{"formula": "Ag5CuSn2", "sg": "Pm", "case": "+2% biaxial strain in the (001) plane", "xc": "DFT-PBE", "remark": "doubtful", "mean biaxial stress (tension positive) [GPa]": 2.309}
{"formula": "SnIn5", "sg": "No. 155", "case": "biaxially strained by +1% in the (0001) plane", "xc": "DFT-PBEsol", "mean biaxial stress (tension positive) [GPa]": 0.412}
{"formula": "AlGaN2", "sg": "No. 123", "case": "biaxially strained by +1.6% in the (001) plane", "xc": "WC", "remark": "doubtful", "mean biaxial stress (tension positive) [GPa]": 5.926}
{"formula": "Sn2AuSb2", "sg": "No. 41", "case": "(001) in-plane biaxial strain of +2%, no out-of-plane cell relaxation", "xc": "DFT-PBEsol", "mean biaxial stress (tension positive) [GPa]": 2.516}